Calculated properties

Calculations on Sn3Sr (space group Pm-3m, No. 221) with SevenNet-l3i5 (machine-learned potential) (remark: without LO-TO splitting) yield a highest zone-center phonon of 126 cm-1.

With PBE+U, we obtain for Fe2SiO5 (space group Cmc2_1, No. 36) a largest spin moment on one atom of 4.240 μB.

With HSEsol, we obtain for ordered Si0.25Ge0.75 (space group Cm, No. 8) a calculated smallest direct gap of 1.038 eV.

Calculations on Zn2CaP2 (space group P-3m1, No. 164) (+3% biaxial (10-10) strain at constant perpendicular cell length) with PBEsol (remark: without LO-TO splitting) yield a highest zone-center phonon of 280 cm-1.

With SevenNet-0 (machine-learned potential), we obtain for NbTaO5 (space group Pmc2_1, No. 26) a volume of 19 Å³/atom.

With PET-MAD-S 1.6 (machine-learned potential), we obtain for ordered ZnS0.5Te0.5 (space group P3m1, No. 156) (pressurized to 0.5 GPa) a lowest optical phonon at the zone centre (negative if imaginary) of 56.90 cm⁻¹.

With SevenNet-l3i5 (machine-learned potential), we obtain for Ge2OF5 (space group C2/m, No. 12) a lowest optical phonon at the zone centre (negative if imaginary) of -91.12 cm⁻¹.

Calculations on magnesium germanium nitride (space group P3m1, No. 156) with PET-OMAD-S (machine-learned potential) (remark: without LO-TO splitting) yield a highest zone-center phonon of 815 cm-1.